| crystal | symmetry | method | remark | E_f [eV atom⁻¹] | experiment |
|---|---|---|---|---|---|
| ordered Ba0.5Sr0.5ZrO3 | Imm2 | PBE | doubtful: the cell may not be fully relaxed | -3.28 | - |
| ordered Ga0.375Al0.625N | Pm | PBE | doubtful: it includes the strain energy of another functional's geometry | -1.05 | - |
| Ge5S4Se | Immm | LDA | - | -0.31 | - |
| ordered In0.8Al0.2P0.6Sb0.4 | R3m | PET-MAD-S 1.6 (machine-learned potential) | - | -0.27 | - |
| TiBiFe2O6 | R3 | LDA | not the ground state; doubtful: it includes the strain energy of another functional's geometry | -1.91 | - |
| W3AgS3 | P63/m | LDA | - | -0.33 | - |
| Mg2Ge3O8 | P6_3mc | SevenNet-l3i5 (machine-learned potential) | - | -1.98 | - |
| Al6Te2Se3S | Cm | PBE+D3(BJ) | - | -0.55 | - |
| ScPb2NbO6 | Pmm2 | PBEsol | - | -2.38 | - |
| GeAsSbSe4 | R3m | vdW-DF-C09 | - | -0.08 | - |
| B1 GeC | - | r2SCAN+rVV10 | doubtful: it includes the strain energy of another functional's geometry | 1.22 | - |
| TiN | P6_3/mmc | PET-OMAD-S (machine-learned potential) | - | -1.72 | TiN (fcc, Fm-3m): formation enthalpy -338 kJ/mol, or -1.752 eV/atom |